GaAl4Sb5 in Imm2 by r2SCAN => shear modulus 33 GPa, Young's modulus 83 GPa
zinc orthosilicate phase II by r2SCAN => shear modulus 47 GPa, Young's modulus 127 GPa
GaHf4N2 in Cmcm by r2SCAN => shear modulus 103 GPa, Young's modulus 263 GPa
Cu3KP3O8F6 in C2/c by r²SCAN+U+rVV10 => shear modulus 16 GPa, Young's modulus 44 GPa
Fe2PO4Cl in C2/c by r²SCAN+U => shear modulus 29 GPa, Young's modulus 78 GPa
Pd3Cs2Se4 in Fmmm by r²SCAN+rVV10 => shear modulus 11 GPa, Young's modulus 29 GPa
Ni3GeH in Pm-3m by r²SCAN+rVV10 => shear modulus 67 GPa, Young's modulus 182 GPa
CrYGeO5 in Pbam by r²SCAN+U => shear modulus 95 GPa, Young's modulus 243 GPa
BaCdC2O6 in R-3 by r2SCAN => shear modulus 20 GPa, Young's modulus 54 GPa
CrNi2Se4 in C2/m by r2SCAN => shear modulus 32 GPa, Young's modulus 84 GPa
Cr4MgSe8 in F-43m by r2SCAN => shear modulus 20 GPa, Young's modulus 52 GPa
InAg2BS4 in I-4 by r²SCAN+rVV10 => shear modulus 12 GPa, Young's modulus 35 GPa
In2BaGe2 in P-3m1 by r2SCAN => shear modulus 27 GPa, Young's modulus 69 GPa
AlSc3N2 in P6_3/mmc by r2SCAN => shear modulus 100 GPa, Young's modulus 241 GPa
RuMnSr2O6 in I4/m by r2SCAN => shear modulus 81 GPa, Young's modulus 209 GPa
Zr4InGe7 in I-4m2 by r2SCAN => shear modulus 75 GPa, Young's modulus 185 GPa
AlGeTe in R-3m by r²SCAN+rVV10 => shear modulus 21 GPa, Young's modulus 52 GPa
Cd4HgO5 in I4/m by r2SCAN => shear modulus 43 GPa, Young's modulus 118 GPa
AlSc3O6 in R-3 by r²SCAN+rVV10 => shear modulus 95 GPa, Young's modulus 247 GPa
Ni3Mg2O5 in Immm by r²SCAN+U => shear modulus 119 GPa, Young's modulus 295 GPa
W3O8 in Pbam by r²SCAN+U => shear modulus 91 GPa, Young's modulus 237 GPa
InGd3O6 in Ia-3 by r2SCAN => shear modulus 54 GPa, Young's modulus 144 GPa
Ti3Ru4Si in R-3m by r2SCAN => shear modulus 132 GPa, Young's modulus 337 GPa
β-manganese(II) pyrovanadate in C2/m by r²SCAN+U => shear modulus 34 GPa, Young's modulus 92 GPa
zinc-blende beryllium sulphide by r2SCAN => shear modulus 70 GPa, Young's modulus 170 GPa
MnRb2Cl6 in Fm-3m by r2SCAN => shear modulus 9 GPa, Young's modulus 22 GPa
Cu3NbTe2S2 in Cmm2 by r²SCAN+rVV10 => shear modulus 27 GPa, Young's modulus 68 GPa
Zr5Sn3O in P63/mcm, no spin by r2SCAN => shear modulus 67.2 GPa, Young's modulus 172 GPa
PbMgCa in Pnma by r²SCAN+rVV10 => shear modulus 32.7 GPa, Young's modulus 77.8 GPa
PdNiTe in Pnma by r2SCAN => shear modulus 41 GPa, Young's modulus 112 GPa
Cr2Rh2N in P4/mmm by r2SCAN => shear modulus 91 GPa, Young's modulus 238 GPa
Cu2MnSiS4 in I-4 by r2SCAN => shear modulus 31 GPa, Young's modulus 83 GPa